Simulation summary

rubidium silver fluoride (Rb$_2$AgF$_4$) (I4/mmm, #139)
functional: DFT (r2SCAN)
net moment: 0.14 μB per atom

Cs$_2$SbCl$_6$ (Fm-3m, #225)
functional: DFT (PBE)
volume: 34.6 Å³ per atom